Computed values

B1WC predicts that Al5P4As [R3m] (on the lattice of Ga5P4As) has a calculated energy band gap of 2.07 eV.
Experimentally, unstrained In2O3 (Ia-3) has a band gap of 2.6 eV (298 K, indirect). SCAN+rVV10 predicts that indium(III) oxide (In2O3) [C2/m] (-3% uniaxial deformation along [100]) has a calculated energy band gap of 1.22 eV.
r2SCAN+rVV10 gives BeMn3Te4 [P3m1] (remark: not the ground state) a net spin moment of 1.88 μ_B/atom.
PET-OMAD-S (machine-learned potential) predicts that CuLiS [P6_3/mmc] has a formation energy of -0.73 eV/atom.